{"compound": "Al", "space_group": "Fm-3m", "system": "Os_Al at the ISF on the (111) plane", "method": "r2SCAN (VASP)", "Bader charge of Os at the site nearest the fault plane [e]": -4.6, "minimum Os–Al separation for the site nearest the fault plane [Å]": 2.722, "off-center displacement of Os at the site closest to the fault plane [Å]": 0.02, "net atomic charge of Os from Bader analysis, far from the fault [e]": -4.8, "shortest Os–Al bond length far from the fault [Å]": 2.741, "distance of the Os atom from its ideal site in the bulk-like region far from the fault [Å]": 0.00}
{"compound": "Mo", "space_group": "Im-3m", "system": "Os substituting for Mo at the (112) coherent twin boundary", "method": "DFT-r2SCAN", "Bader charge of Os at the site nearest the fault plane [e]": -1.19, "d_NN(Os), site closest to fault plane [Å]": 2.723, "net atomic charge of Os from Bader analysis, far from the fault [e]": -1.23, "distance between Os and its closest neighboring atom, far from the fault [Å]": 2.736, "V_rel (far from the fault) [Å^3]": -1.5}
{"compound": "Pt", "space_group": "Fm-3m", "system": "Os_Pt at the ISF on the (111) plane", "method": "DFT-r2SCAN", "Bader charge of Os at the site nearest the fault plane [e]": 0.51, "d_NN(Os), site closest to fault plane [Å]": 2.754, "net atomic charge of Os from Bader analysis, far from the fault [e]": 0.53, "distance between Os and its closest neighboring atom, far from the fault [Å]": 2.743, "V_rel (far from the fault) [Å^3]": -1.5}